Simulation summary

PBE+D3(BJ) gives a sheet of WSSe (R3m) (4 layers) (remark: doubtful) a VBM depth below vacuum of 5.6 eV.